Simulation summary

r2SCAN with HSE06 band edges run on PbSb2O6-type CaSb2O6 [P-31m], Li on Ca's site finished: FWHM at 300 K of the luminescence from electron capture by a centre of charge 0 = 0.70 eV
r2SCAN+rVV10 with HSE06 band edges run on ScInS3 (scandium indium sulfide) [Cmc21], vacant scandium site (remark: further charges may be stable) finished: FWHM at 300 K of the luminescence from electron capture by a centre of charge -2 = 0.36 eV
DD-RSH-CAM run on ordered Hf0.5Zr0.5O2 [P21], hydrogen incorporated on the oxygen sublattice, site 2a at 0.43 0.14 0.37 (remark: further charges may be stable) finished: PL FWHM (300 K, hole capture, initial charge 0) = 0.66 eV
r2SCAN+rVV10 with HSE06 band edges run on BiO(IO3) [Pca21], lead incorporated on the bismuth sublattice (remark: further charges may be stable) finished: FWHM at 300 K of the luminescence from electron capture by a centre of charge 0 = 0.58 eV